Computed values

K2CuBrCl6 (space group #139) by DFT (PBEsol) => mean atomic volume 27.5 Å^3/atom
LiNi2IO6 (space group #146), Ni_I (q = 0), 40-atom cell, μi = μi(pure element) by r2SCAN meta-GGA (remark: doubtful) => defect formation energy 0.19 eV